compound & symmetry & system & theory & remark & result \\
\hline
GaP (gallium phosphide) & F$\bar{4}$3m & As substituting for P at the (110) antiphase boundary, with an in-plane translation away from the ideal structure, q = 0 & PBEsol on rescaled r²SCAN geometries (VASP) & not checked against measurements; the reference site may not be converged & E$_{seg}$ at the site nearest the fault plane, negative for binding 0.026 eV; E$_{seg}$ at the most stable site near the fault, negative for binding -0.008 eV \\
Cu (copper) & Fm$\bar{3}$m & substitutional Ir on the Cu site at the (111) extrinsic stacking fault & RPBE on r²SCAN geometries & not checked against measurements & E$_{seg}$ at the site nearest the fault plane, negative for binding 0.025 eV; E$_{seg}$ at the most stable site near the fault, negative for binding 0.012 eV \\
GaSb (gallium antimonide) & F$\bar{4}$3m & Sc substituting for Ga at an intrinsic stacking fault (ISF) on (111), defect charge of 0 & r2SCAN meta-GGA & not checked against measurements & E$_{seg}$ at the site nearest the fault plane, negative for binding -0.121 eV; change in fault energy per 1% of sites, estimated for a dilute random solid solution -1.8 mJ/m² \\
substitutional In on one Si site 2.7 Å below the Si-terminated IrSi(011) surface & - & shortest axis b, longest axis c & r²SCAN+rVV10 on rescaled rev-vdW-DF2 geometries & the same calculation in rev-vdW-DF2 missed its lab check on pure metals; reference state: a whole plane shifted sideways, so it may depend on the slab's size & solute segregation energy (zero at the corresponding site 4.5 Å deep, negative where this site is more stable) -0.22 eV \\
Mo & Im-3m & P on Mo's site at the top of the slip by 1/2[11-1] on (112) & r2SCAN meta-GGA & not checked against measurements & E$_{seg}$ at the site nearest the fault plane, negative for binding -1.321 eV \\
Ru (ruthenium) & P6$_{3}$/mmc & substitutional Mn solute on the Ru site at the (0001) growth fault (I1) & r2SCAN meta-GGA & not checked against measurements & E$_{seg}$ at the site nearest the fault plane, negative for binding -0.188 eV \\
Nb (niobium) & Im$\bar{3}$m & P substituting for Nb at the unstable stacking fault for 1/2[1$\bar{1}$1] slip on (110) & PBEsol on r²SCAN geometries & not checked against measurements & E$_{seg}$ at the site nearest the fault plane, negative for binding -0.440 eV \\
C in place of one W atom 1.2 Å below the Si-terminated tetragonal WSi2(112) surface & - & C relaxes off the site & r²SCAN+rVV10 on rescaled rev-vdW-DF2 geometries & the same calculation in rev-vdW-DF2 missed its lab check on pure metals; a host atom moved far off its site; metastable, as a structure with a displaced host atom lies lower; reference state: metastable, as a structure with a displaced host atom lies lower & solute segregation energy (zero at the corresponding site 5.1 Å deep, negative where this site is more stable) -1.79 eV \\
N-terminated ε-TaN(10$\bar{1}$1) with one Ta atom 0.6 Å below the surface replaced by Ge & - & structural relaxation displaces germanium from the site & BEEF-vdW on rescaled rev-vdW-DF2 geometries & the same calculation in rev-vdW-DF2 missed its lab check on pure metals; reference state: metastable, as a structure with a displaced host atom lies lower & solute segregation energy (zero at the corresponding site 3.7 Å deep, negative where this site is more stable) -4.03 eV \\
InN & P63mc & Ti on In's site at the I1 stacking fault on (0001), charge +1 & r2SCAN meta-GGA & not checked against measurements & dopant segregation energy at the site closest to the fault plane, taken from the side of the polar fault with the lower dopant energy, negative values meaning segregation is favored 0.049 eV; minimum segregation energy over sites near the planar fault, for the side of the polar fault on which the defect has the lower energy, negative if bound to the fault 0.004 eV \\
SiC (silicon carbide) & P6$_{3}$mc & one As atom replacing one C atom at the (4,2)-type single Shockley SF on (0001), 6H stacking, Zhdanov indices ordered towards the Si face, total charge +1 e & r2SCAN meta-GGA & not checked against measurements & dopant segregation energy at the site closest to the fault plane, taken from the side of the polar fault with the lower dopant energy, negative values meaning segregation is favored 0.104 eV; minimum segregation energy over sites near the planar fault, for the side of the polar fault on which the defect has the lower energy, negative if bound to the fault -0.020 eV \\
Pt & Fm-3m & In on Pt's site at the top of the slip by 1/6[11-2] on (111) & RPBE on r²SCAN geometries & not checked against measurements & E$_{seg}$ at the site nearest the fault plane, negative for binding -0.120 eV \\
substitutional Cl at a top-layer Si site of Co/Si-terminated CoSi(100) & - & structural relaxation displaces chlorine from the site & BEEF-vdW on rescaled rev-vdW-DF2 geometries & the same calculation in rev-vdW-DF2 missed its lab check on pure metals; reference state: run without spin, though it may be magnetic & solute segregation energy (zero at the corresponding site 4.4 Å deep, negative where this site is more stable) -4.71 eV \\
IrAl & Pm$\bar{3}$m & Co substituting for Ir at the (110) antiphase boundary, fault vector 1/2[1$\bar{1}$1], slid laterally off the ideal configuration & PBEsol on r²SCAN geometries & not checked against measurements; the reference site may not be converged; this method finds another magnetic state & E$_{seg}$ at the site nearest the fault plane, negative for binding 0.148 eV; E$_{seg}$ at the most stable site near the fault, negative for binding 0.146 eV \\
CdTe (cadmium telluride) & F$\bar{4}$3m & In substituting for Cd at an intrinsic stacking fault (ISF) on (111), defect charge of +1 & PBEsol on r²SCAN geometries & not checked against measurements & dopant segregation energy at the site closest to the fault plane, taken from the side of the polar fault with the lower dopant energy, negative values meaning segregation is favored 0.005 eV; minimum segregation energy over sites near the planar fault, for the side of the polar fault on which the defect has the lower energy, negative if bound to the fault 0.002 eV \\
Mo in place of one Co atom 0.7 Å below the Si-terminated CoSi2(111) surface & - & - & r²SCAN+rVV10 on rescaled rev-vdW-DF2 geometries & the same calculation in rev-vdW-DF2 missed its lab check on pure metals; the thin clean slab is slightly more stable with its upper planes slid; reference state: a whole plane shifted sideways, so it may depend on the slab's size & solute segregation energy (zero at the corresponding site 3.8 Å deep, negative where this site is more stable) -0.76 eV \\